Simulation summary

Compound; Space group; Theory; Result
AlU3O6(OH)6; R-3; r2SCAN; "largest atomic moment 0.86 μB; magnetisation 0.00 T; lead of parallel spins over the best other order -8 meV per magnetic atom"
VRu3; P63/mmc; r2SCAN; "density 10.94 g/cm³; cohesive energy 6.01 eV/atom; states at Fermi level 1.26 per eV per atom"
NiRhCl6; P312; r2SCAN+U; "largest atomic moment 1.63 μB; magnetisation 0.06 T; size of the spin polarisation at Fermi level 99 %; lead of parallel spins over the best other order 21 meV per magnetic atom"
YNi3BeB; P6/mmm; r2SCAN; "density 6.74 g/cm³; cohesive energy 5.19 eV/atom; states at Fermi level 0.318 per eV per atom"